Simulation summary

crystal  system  method  lattice thermal conductivity (a) [W/(m K)]  lattice thermal conductivity (b) [W/(m K)]  lattice thermal conductivity (c) [W/(m K)]
johachidolite (CaAlB₃O₇)  for T = 600 K  DFT-r2SCAN  5.1  6.4  5.2